DFT results

formula	symmetry	system	functional	remark	result
wurtzite gallium nitride	-	nearest-neighbor Sn_{Ga}–V_{Ga} pair, charge -1, spin 1/2, about C1 symmetry, nucleus: Sn with 4 N at 1.96 to 2.11 Å, part of the defect, 4.63 Å from the atom with the most spin	r2SCAN on HSE06 geometries	-	net spin on the atom (in its Voronoi cell) 0.000 electrons
diamond cubic silicon	Fd-3m, #227	Mn_{i} defect, charge +1, spin 2, about C3v symmetry, nucleus: Si with 4 Si at 2.34 to 2.41 Å and 1 Mn at 2.47 Å, 2.47 Å from the atom with the most spin, mean of 3 alike	HSE06 hybrid DFT	-	net spin on the atom (in its Voronoi cell) 0.040 electrons; net s spin on the atom (in its PAW sphere) -0.002 electrons; net p spin on the atom (in its PAW sphere) 0.013 electrons; net d spin on the atom (in its PAW sphere) 0.003 electrons
beta-silicon nitride	P63/m, #176	nearest-neighbor Al_{Si}–O_{i} pair, charge +1, spin 1, about C1 symmetry, nucleus: Si with 4 N at 1.72 to 1.74 Å, 3.49 Å from the atom with the most spin	PBEsol on HSE06 geometries	-	net spin on the atom (in its Voronoi cell) 0.007 electrons
monoclinic HfO2	P21/c	C on O's site, charge +1, spin 1/2, on the O site with 3 Hf at a mean 2.08 Å, about C1 symmetry, nucleus: Hf with 7 O at 2.04 to 2.24 Å, 3.14 Å from the atom with the most spin	r2SCAN on HSE06 geometries	-	net spin on the atom (in its Voronoi cell) 0.011 electrons
alpha-quartz silica	P3221, #154	As_{Si} defect, charge 0, spin 1/2, about C2 symmetry, nucleus: Si with 4 O at 1.61 to 1.63 Å, 3.13 Å from the atom with the most spin, mean of 2 alike	PBEsol on HSE06 geometries	this charge is never the stable one	net spin on the atom (in its Voronoi cell) 0.002 electrons
C (carbon)	Fd-3m, #227	F_{C} defect, charge 0, spin 3/2, about C3v symmetry, nucleus: C with 4 C at 1.48 to 1.56 Å, 1.48 Å from the atom with the most spin, mean of 6 alike	r2SCAN on HSE06 geometries	a state with opposed spins is lower; not HSE06's ground state	net spin on the atom (in its Voronoi cell) -0.010 electrons
hexagonal lanthanum oxide	P-3m1, #164	nearest-neighbor V_{O}–V_{O} pair, charge -3, spin 3/2, on the O site with 4 La at a mean 2.39 Å and the O site with 4 La at a mean 2.39 Å, about C2h symmetry, nucleus: O with 4 La at 2.34 to 2.44 Å, 4.65 Å from the atom with the most spin, mean of 4 alike	r2SCAN on HSE06 geometries	the ground state is unsure	net spin on the atom (in its Voronoi cell) 0.029 electrons
InGaZnO4 (IGZO)	P2/m, #10	nearest-neighbor F_{O}–Li_{Zn} pair, Ga and Zn ordered in rows, charge +2, spin 1, on the O site with 3 In and 1 Zn at a mean 2.12 Å, about C1 symmetry, nucleus: F with 1 Li at 2.04 Å and 3 In at 2.29 to 2.33 Å, part of the defect, 2.79 Å from the atom with the most spin	r2SCAN on HSE06 geometries	-	net spin on the atom (in its Voronoi cell) 0.006 electrons
ZB gallium arsenide	-	V_{As} defect, charge 0, spin 1/2, about Cs symmetry, nucleus: Ga with 4 As at 2.45 to 2.46 Å, 4.14 Å from the atom with the most spin, mean of 2 alike	PBEsol on HSE06 geometries	this charge is never the stable one	net spin on the atom (in its Voronoi cell) 0.027 electrons
wurtzite AlN	P63mc	C on N's site next to a vacancy of N, charge -1, spin 1/2, about Cs symmetry, nucleus: N with 4 Al at 1.86 to 1.91 Å, 1.9 Å from the atom with the most spin, mean of 2 alike	r2SCAN on HSE06 geometries	-	net spin on the atom (in its Voronoi cell) 0.036 electrons
sinoite (disilicon dinitride oxide)	-	nearest-neighbor C_{N}–V_{O} pair, charge 0, spin 1/2, about C1 symmetry, nucleus: Si with 1 O at 1.63 Å, 2 N at 1.72 Å and 1 C at 1.82 Å, 1.82 Å from the atom with the most spin	DD-PBE0 on HSE06 geometries	-	net spin on the atom (in its Voronoi cell) 0.013 electrons
3C-silicon carbide	-	F_{C} defect, 3C polytype, charge +2, spin 1/2, about C3v symmetry, nucleus: F with 1 Si at 1.82 Å, part of the defect, 2.35 Å from the atom with the most spin	HSE06 hybrid DFT	probably depends on the cell's size	net spin on the atom (in its Voronoi cell) 0.049 electrons; net s spin on the atom (in its PAW sphere) 0.011 electrons; net p spin on the atom (in its PAW sphere) -0.004 electrons
rutile tin dioxide	-	N_{O} defect, charge +1, spin 1, about Cs symmetry, nucleus: Sn with 5 O at 1.97 to 2.07 Å and 1 N at 2.14 Å, 2.14 Å from the atom with the most spin	r2SCAN on HSE06 geometries	this charge is never the stable one	net spin on the atom (in its Voronoi cell) -0.011 electrons
rutile (titanium dioxide)	-	W_{Ti} defect, charge +1, spin 1/2, about D2h symmetry, nucleus: O with 2 Ti at 1.96 to 2.00 Å and 1 W at 1.98 Å, 1.98 Å from the atom with the most spin, mean of 4 alike	r2SCAN on HSE06 geometries	-	net spin on the atom (in its Voronoi cell) 0.038 electrons
zinc-blende SiGe	F-43m, #216	Ge_{i} defect, an ordered alloy, charge +1, spin 1/2, about Cs symmetry, nucleus: Ge with 4 Si at 2.40 to 2.43 Å, 3.18 Å from the atom with the most spin, mean of 2 alike	PBEsol on HSE06 geometries	this charge is never the stable one	net spin on the atom (in its Voronoi cell) 0.018 electrons
α-alumina	R-3c, #167	La_{Al} defect, charge +2, spin 1, about C1 symmetry, nucleus: La with 10 O at 2.13 to 3.02 Å, part of the defect, 4.14 Å from the atom with the most spin	PBEsol on HSE06 geometries	-	net spin on the atom (in its Voronoi cell) 0.068 electrons